Computed values

Within rSCAN, a (112̄0)-oriented surface of wurtzite HgS (P6₃mc, #186) (6.2 Å film) (remark: doubtful: the cells may differ in a second way, such as a distortion that only some of them made, so their differences needn't come from the stated change) is found to have an IP of 6.0 eV. In experiments on HgS (phase not stated), the ionisation energy is 5.9 eV (photoelectric threshold).
Within RPBE, a neutral vacant nitrogen site in GaInNAs (R3m, #160) (28-atom cell, from the pure elements) (remark: doubtful: it includes the strain energy of another functional's geometry) is found to have an E_f of 0.9 eV.
Within LDA, WSnSe₄ (tungsten tin selenide) (Imma, #74) (remark: doubtful: it includes the strain energy of another functional's geometry) is found to have a formation energy of -0.3 eV/atom.
Substitutional aluminum on the gallium site in GaN (gallium nitride) (Cmc2₁, #36) (under +1.2% of biaxial strain in the (11-20) plane, 1 in 16) was studied in r²SCAN+D3(BJ) (remark: doubtful: it includes the strain energy of another functional's geometry), where its substitution energy E_sub equals -2.0 eV.
The (101) surface of tetragonal Fe2B (I4/mcm) (8.0 Å film) was studied in BLYP, where its workfunction equals 4.0 eV. As measured, Fe2B (I4/mcm) has a work function of 3.3 eV.
InAlO3 (R32) was studied in PBE+D3 (remark: doubtful: it includes the strain energy of another functional's geometry), where its formation energy equals -2.2 eV/atom.
Ta2NbCN2 (Amm2) was studied in r²SCAN, where its computed bandgap equals 0.0 eV.
A neutral chromium-on-iron antisite defect in CrFeB₄ (chromium iron boride) (P6̄m2, #187) (24-atom cell) was studied in r²SCAN+rVV10, where its average DOS within approximately ±0.4 eV of the Fermi level equals 0.350 states/eV per atom.
InGaSb₂ (indium gallium antimonide) (P3m1, #156) was studied in HSE, where its computed HOMO-LUMO gap equals 0.180 eV.
Within LDA, a (112̄0)-oriented surface of NbHfCN (R3m, #160) (6.3 Å film) is found to have an average nearest-neighbour interatomic distance of 2.099 Å, a slab thickness between the outermost nuclei of 4.725 Å and a smallest interatomic separation of 2.055 Å.
Within PBE+D3(BJ), a neutral Sb-on-As antisite (site 5 of 7) in SbAs7 (Pm) (64-atom cell) is found to have a mean outward NN displacement Δr around the defect of 0.069 Å and a largest displacement magnitude among host-lattice atoms of 0.120 Å.
The (0001) surface of Mn3Sn (P63/mmc) (8.6 Å film) was studied in GGA-PBE, where its surface energy σ equals 1.5 J/m^2.
Within GGA-PBE, substitutional carbon on the nitrogen site (site 7 of 8) in Si₅GeN₈ (Pm, #6) (1 in 24) (remark: doubtful) is found to have a highest spin moment of any atom of 0.227 μ_B.
Within PBE+D3(BJ), Hf₂TiS₆ (hafnium titanium sulfide) (C2/m, #12) is found to have a harmonic mean of the directional hole effective masses of 0.565 mₑ.
Within GGA-PBE, a (110)-oriented surface of BiTaO₄ (bismuth tantalum oxide) (I4₁/amd, #141) (8.0 Å film) is found to have an electron affinity χ of 4.4 eV.
A sheet of BN (P6̄m2, #187) (2 layers) was studied in GLLB-SC, where its harmonic mean of the directional hole effective masses equals 3.216 mₑ.